Calculated properties

[r²SCAN] rutile tin dioxide, Mg_{i} center, q = +2: separation between the magnesium atom and each of its 2 nearest oxygen atoms = 1.90 Å, Mg–O stretching force constant for the 2 nearest O neighbors = 10.3 eV/Å², d(Mg–O) for the 3rd–6th nearest O atoms = 2.12 Å, spring constant for stretching between magnesium and the 3rd to 6th closest oxygen atoms = 1.1 eV/Å²